DFT results

crystal, space group, system, theory, remark, result, observed
ZnSnS2, #186, -, GW (G₀W₀@HSE06), -, computed band gap 1.31 eV, -
CsKMnF2Cl4, I-4m2, -, WC, -, computed band gap 1.35 eV, -
TaZnF6, #149, -, MACE-MPA-0 (machine-learned potential), -, shear modulus (Hill average) 9.07 GPa; Young's modulus (Hill average) 23.59 GPa; elastic constant C11 34.15 GPa; elastic constant C12 9.49 GPa; elastic constant C13 9.11 GPa; elastic constant C33 56.89 GPa, -
beta-Zn2P2O7, #12, -, DFT-LDA, doubtful: it includes the strain energy of another functional's geometry, formation energy -2.25 eV/atom, "Zn2P2O7 (C2/c): formation enthalpy = -600 kcal/mol (single crystal, 298.15 K)"
GaIn5Sb6, #21, -, PET-MAD-S 1.6 (machine-learned potential), without LO-TO splitting, highest zone-center phonon frequency 196 cm-1, -
Al3In3N2As4, #156, -, DFT (PBEsol), -, volume 20.9 Å³/atom, -
TiZrS3Se, #8, -, HISS, -, computed band gap 0.98 eV, -
In2Ga2AlAs5, Imm2, -, DFT (PBEsol), -, formation energy -0.28 eV/atom, -
Ga7P5As2, #160, at the lattice parameters of Al7P5As2, r2SCAN meta-GGA, -, static dielectric constant 12.1, -
CaLa2Ir, R3m, at 6 GPa, HSE06 hybrid DFT, without LO-TO splitting, highest zone-center phonon frequency 163 cm-1, -
HgCdTe2, P3m1, on the lattice of PbCdTe2, rVV10, -, mean distance to the nearest neighbour 2.838 Å; mean distance from the Hg site to its 3 nearest neighbours 2.839 Å, -
Al6As5Sb, #25, at the lattice parameters of Ga6As5Sb, r2SCAN meta-GGA, -, computed smallest direct gap 1.175 eV, -
MgSr4Te5, #166, -, DFT (PBEsol), -, bulk modulus 38 GPa, -
YCsSTe, #160, -, PET-OMat-S (machine-learned potential), -, shear modulus (Hill average) 19.69 GPa; Young's modulus (Hill average) 49.20 GPa; elastic constant C11 59.78 GPa; elastic constant C12 17.51 GPa; elastic constant C13 19.01 GPa; elastic constant C33 64.20 GPa, -
Mn2B2Si, Cmmm, -1.6% biaxial strain in the (001) plane, DFT (PBEsol), without LO-TO splitting, highest zone-center phonon frequency 1003 cm-1, -
monoclinic SnCu2S3, -, -, r2SCAN meta-GGA, -, lowest optical phonon at the zone centre (negative if imaginary) 57.11 cm⁻¹, -